DFT results

- Bi2Sr2O2Se3(010) (C2/m, #12), 4.1 Å thick film: r²SCAN ionization potential 5.31 eV